Calculated properties

orthorhombic HgCd2S3 in Fdd2, No. 43 by r²SCAN, on the structure from r²SCANh -> electronic permittivity in r2SCAN 6.57
orthorhombic ScInTe3 in Cmc21, No. 36 by r²SCAN, on the structure from HSEsol -> electronic permittivity in r2SCAN 9.50
CdAlSbTe in R3m by r²SCAN, on the structure from HSEsol -> electronic permittivity in r2SCAN 8.89
tetragonal Rb2HgSnTe4 in I-42m, No. 121 by r²SCAN, on the structure from HSEsol -> electronic permittivity in r2SCAN 7.21
hashemite (barium chromate(VI)) by r²SCAN, on the structure from r²SCAN -> electronic permittivity in r2SCAN 3.45
rhombohedral KZn2(BO3)Cl2 in R32, No. 155 by r²SCAN, on the structure from r²SCAN -> electronic permittivity in r2SCAN 2.40
Hg2Nb2O7 in Fd-3m by r²SCAN, on the structure from r²SCANh -> electronic permittivity in r2SCAN 6.85